Calculated properties

La5SbTe4 [I4/mmm], (001) surface by r2SCAN meta-GGA → adsorption energy of intact H₂ (r²SCAN) -0.14 eV
PrNi2Pt3 [P6/mmm] by r2SCAN meta-GGA → modulus of elasticity in shear 81 GPa, Young modulus 211 GPa
Y3MgN [Pm-3m], (210) surface by r2SCAN meta-GGA → vacuum work function 2.88 eV
Ti₃ON₃ [I4̄3m] by r2SCAN meta-GGA → density 4.49 g cm⁻³, decomposition energy ΔEd (compound minus competing phases) 58 meV atom⁻¹, atomisation energy per atom 6.54 eV per atom, N(EF) 0.20 per eV per atom
NaV3O8 [P21/m], (10-3) surface by r2SCAN meta-GGA (remark: perhaps lowered by a distortion) → γ_surf 0.49 J m⁻²
RhHf7Zr8O32 [P1] by r2SCAN meta-GGA (remark: the magnetic order is undecided) → maximum atomic magnetic moment μ_max 0.52 Bohr magnetons, μ_0M_s 0.02 T, FM stabilisation energy against the most favourable competing order 0.0 meV per magnetic atom
YZr₄N₄ [Cm] by r2SCAN+rVV10 → N(EF) 0.397 per eV per atom
tetragonal CaWO₄, start: r²SCAN by GW (G0W0 from r2SCAN) → calculated band gap 6.57 eV
LiCr3O8 [C2/m] by HSE06 hybrid DFT → average volume per atom 12.0 A^3/atom
Rb₂Pb₂Se₃ [I2₁3] by r2SCAN+rVV10 → density 5.08 g cm⁻³, decomposition energy ΔEd (compound minus competing phases) 60 meV atom⁻¹, atomisation energy per atom 3.17 eV per atom
RuPd₁₆Si₁₅ [Cm] by r2SCAN meta-GGA → net magnetization 0.00 μB per atom
MgCoP2O7 [C2] by r2SCAN+U → average volume per atom 10.7 A^3/atom
Ra₂HoTaO₆ [Fm3̄m] by DD-r2SCANH (remark: 4f levels left out) → calculated band gap 6.00 eV
ThCoSn [P6̄2m] by r2SCAN meta-GGA → net magnetization 0.00 μB per atom
TaReAs [Pnma] by r2SCAN meta-GGA → bulk modulus 249 GPa
ZrTi₂Ga₄ [I4/mmm], (1 0 1) facet, sites: 1 by RPA, on RPBE's structures → ΔE_F* (RPA) -1.52 eV
In₂SnSe₄ [C2/m] by r2SCAN+rVV10 → net magnetization 0.00 μB per atom
CaMg2N2 [P-3m1], gap: HSE06, wavelength: 589, thickness: 500 by r2SCAN with independent particles and HSE06's gap, where absorption reaches 1 per μm → optical absorption edge taken at α = 1 μm⁻¹ 3.31 eV
CoO₂ [I4/m] by r2SCAN meta-GGA → bulk modulus 155 GPa
Sc₄Co₇Ge₆ [Im3̄m] by r2SCAN meta-GGA → calculated band gap 0.00 eV
ZrNb₃N₆ [P2₁/m] by r2SCAN meta-GGA → net magnetization 0.00 μB per atom
Ba₃GeO₄ [Pmn2₁] by r2SCAN+rVV10 → density 5.75 g cm⁻³, decomposition energy ΔEd (compound minus competing phases) 134 meV atom⁻¹, atomisation energy per atom 5.29 eV per atom
ScCoSi [Pnma] by DFT (PBEsol) → average volume per atom 14.2 A^3/atom
BiGe₃Te₆ [P1̄] by r2SCAN+rVV10 → E_f -0.06 eV per atom